Crystal	Symmetry	Theory	Shear elastic modulus [GPa]	Young's modulus E [GPa]
PtSc₂	Pnma, no. 62	r²SCAN	29	78
IrCoCa₂O₆	P2₁/c, no. 14	r²SCAN	70	183
V₈CrSc₇O₃₂	C2, no. 5	r²SCAN	48	130
Ta₃FeBi₁₂O₂₈	P1, no. 1	r²SCAN	54	138
MnCdBi	P4/nmm	r²SCAN	18	48
TaZr₃C₂N₂	R-3m, no. 166	r²SCAN	184	449
SrMg2P2	P-3m1	r²SCAN	45	107
Sn₂Zr₆O	P4/mnc, no. 128	r²SCAN	26	72